Simulation summary

rhombohedral AuPt2Rh (space group No. 166) by r2SCAN => magnitude of e²qQ/h at the Au site 24.1 MHz, highest nuclear quadrupole resonance frequency of gold 12.1 MHz